InGaZnO4 in P2/m, Mg migration by the interstitial mechanism, with its cations ordered, path: the lowest for long-range travel along one line, charge +2 | HSE06 (remark: not checked against measurements) | activation barrier for hopping 0.88 eV | pressure derivative of the migration barrier, dE_m/dP -1.0 Å^3 | slope of migration energy vs. tensile biaxial strain in the (001) plane -65 meV/% | strain derivative of the migration barrier for uniaxial stress along [100] (tensile strain positive) -53 meV/%
Sc/h-BN free-standing monolayer with a pentagon-heptagon grain boundary, tilt angle 21.8°, homoelemental B-B bonds (one Sc atom) | rev-vdW-DF2 on r²SCAN+rVV10 geometries (remark: not checked against measurements; assumes that the spin changes freely) | crossing barrier from the upper face to the lower face, with the landed adatom as initial state 2.74 eV | E_b(bottom→top) through the sheet, referenced to the landing site 3.32 eV
gaseous Cu(hfac)(C2Me2), C2Me2: 2-butyne, hfac: hexafluoroacetylacetonato | PBE0-D3(BJ) | dipole moment 4.60 D | HOMO level -7.18 eV | calculated HOMO-LUMO energy gap 4.89 eV | E_ZPVE 403.0 kJ mol⁻¹ | S°_298 597 J/(mol K) | harmonic wavenumber of the most intense infrared absorption 1192 cm⁻¹
surface reaction SiI₃* → SiI₂* + I* on the Ni-terminated δ-Ni₂Si(100) surface (axes b < a < c) | r²SCAN+rVV10//rev-vdW-DF2 (remark: not checked against measurements; a bond is so stretched that an adsorbate may be little more than its pieces) | ΔE of reaction with adsorbates at infinite separation -0.85 eV
α-cristobalite SiO₂(101) surface with 4.9 single silanol groups per nm², surface O atom (bonded to Si, and to Hf of the adsorbate; 0.4 Å below the adsorbate-free surface's top heavy atom) beside the adsorbed product of the step O-Hf(C5H5)(NMe2)2* + iPrOH → O-Hf(C5H5)(NMe2)(OiPr)* + HNMe2 (earlier: HfCp(NMe2)3 binds at O-H and loses NMe2 as HNMe2), coverage 0.61 per nm² | PBEsol ΔSCF on r²SCAN+rVV10 geometries (remark: its lab check passed, but had no case like this; the product may have lower forms) | O 1s XPS peak position on a binding-energy scale zeroed at the adsorbate-free surface's vacuum level and calibrated with one measured line 536.53 eV | E_B(O 1s) − E_B(substrate O 1s) -1.41 eV
anatase cell of 16 TiO₂ units with 1 Al and 1 P occupying Ti positions, lowest arrangement found, stress-free, space group P1, the ideal anatase cell's axes a ≤ b, single domain at 0 K and fixed strain | PBEsol (remark: the same calculation in r2SCAN+rVV10 missed its lab check; the cell is polar, so this may be a frozen ferroelectric's response) | orientationally averaged static dielectric constant 38.8 | static dielectric tensor component ε_aa 45.9 | static relative permittivity along the b axis 47.2 | static permittivity parallel to the c axis 23.3
tetragonal (P42/nmc) Hf0.5Zr0.5O2 with La on 6.25% of the cation sites and compensating vacancies on 1.56% of the O sites, clamped to the polar phase's (001) plane at -3% biaxial strain, in its own lowest orientation, one quasi-random Hf15Zr15La2O63 cell | HSE06 on r²SCAN+rVV10 geometries (remark: the same calculation in r2SCAN+rVV10 missed its lab check; the tetragonal cell is distorted, and is tetragonal only on average) | relative energy with respect to the ferroelectric Pca2_1 film -14.0 meV per formula unit
β-Si₃N₄, (Ti(Si) + V(N)) complex, charge -1, on the N site with 3 Si at 1.73 Å | r2SCAN (remark: such values missed their lab check) | initial-state N 1s core-level binding-energy shift relative to the perfect crystal (single atom 2.4 Å from the defect center, lower value of the 2 inequivalent sites at that distance) -1.39 eV | mean N 1s BE shift vs. defect-free bulk in the initial-state approximation (2 atoms 2.4 Å from the defect centre, higher-valued of 2 groups at this distance) -1.13 eV | defect-induced change in the 1s binding energy of one nitrogen atom 2.8 Å from the center of the defect (initial-state model, relative to the perfect crystal) -0.54 eV | N 1s core-electron binding energy shift ΔCEBE referenced to defect-free bulk (initial-state model, mean of 2 atoms at a distance of 2.9 Å from the defect centre) -0.07 eV | N 1s core-electron binding energy shift ΔCEBE referenced to defect-free bulk (initial-state model, mean of 2 atoms at a distance of 3.1 Å from the defect centre) -0.67 eV | N 1s core-electron binding energy shift ΔCEBE referenced to defect-free bulk (initial-state model, mean of 2 atoms at a distance of 3.3 Å from the defect centre) -0.47 eV